Calculated properties

crystal; symmetry; theory; modulus of rigidity [GPa]; E-modulus [GPa]
NaSnS2; R-3m; r2SCAN+rVV10; 28; 70
Zn4SeS3; I-42m; r²SCAN; 34; 89